Task: estimate the r2SCAN+rVV10 result for Li3Ta3W2Fe5Ge5 in C2.
Answer: calculated band gap 0.72 eV

Task: estimate the DFT-r2SCAN result for Cs2BaW2O8 in R-3m.
Answer: formation energy per atom -2.60 eV per atom

Task: estimate the r2SCAN+rVV10 result for Ga2Se5 in P21212.
Answer: bulk modulus 29 GPa

Q: What does HSE06 with spin-orbit coupling give for (NS2)(AsF6) in C2/m?
A: The HSE06 spin-splitting energy ΔE at the CBM is 0.000 meV, the E_g (HSE06+SOC) is 3.33 eV, the VBM spin splitting (HSE06) is 0.000 meV, the linear spin-splitting coefficient at the valence band maximum (HSE06) is 0.00 eV Å, the CBM k-linear spin-splitting strength (HSE06+SOC) is 0.00 eV Å and the HSE06+SOC band gap indirectness (E_dir − E_g) is 0.02 eV.